Compound & Space group & Case & Functional & Remark & Surface formation energy [J m-2] \\
\hline
tetragonal Hf$_{4}$NbZn$_{5}$ & P4/mmm & (101) facet, t$_{film}$ = 6.5 Å & optB88-vdW & doubtful: it includes the strain energy of another functional's geometry & 1.9 \\